Formula & Space group & Theory & Theoretical excess of the least direct gap over the band gap by G0W0 with spin-orbit coupling [eV] \\
\hline
MgHgSe2 & Pmn21 & G0W0@r2SCAN (with r2SCAN's spin-orbit coupling added) & 0.00 \\
MgSe2 & Pnnm & G0W0@r2SCAN (with r2SCAN's spin-orbit coupling added) & 0.18 \\
Ag$_{2}$InGaTe$_{2}$Se$_{2}$ & C2, monoclinic & G0W0@r2SCAN (with r2SCAN's spin-orbit coupling added) & 0.00 \\
Bi$_{3}$ScO$_{6}$ & R$\bar{3}$, rhombohedral & G0W0@r2SCAN (with r2SCAN's spin-orbit coupling added) & 0.13 \\
Ac$_{2}$AsN & P2$_{1}$/m, monoclinic & G0W0@r2SCAN (with r2SCAN's spin-orbit coupling added) & 0.00 \\
La$_{2}$SbN & P2$_{1}$/m, monoclinic & G0W0@r2SCAN (with r2SCAN's spin-orbit coupling added) & 0.00 \\